1. monoclinic Ni4Zn3Sb2O12 (space group C2/c): r2SCAN+U electron density-of-states effective mass 0.31 m_e, effective density of states in the conduction band at 300 K 4.3e+18 cm^-3, E(next same-spin CB) − E(lowest CB) 1.28 eV, m_h 2.7 m_e, m_dh* 4.8 m_e, VB effective density of states at 300 K 2.7e+20 cm^-3